Calculated properties

According to DFT (r2SCAN), the (110) face of Co₂Fe [P4/mmm] has a workfunction of 4.87 eV.